Calculated properties

Ti3B4 in Immm by r2SCAN meta-GGA -> DOS near E_F (about ±0.2 eV) 0.308 states/eV per atom
Mo2RhNi in P4/mmm by r2SCAN meta-GGA -> DOS near E_F (about ±0.2 eV) 0.796 states/eV per atom, Fermi velocity averaged over the Fermi surface 3.669 10⁵ m/s, Voigt–Reuss–Hill shear modulus 120.5 GPa, polycrystalline Young's modulus (Hill) 315.1 GPa, second-order elastic constant C11 355.0 GPa, second-order elastic constant C12 253.0 GPa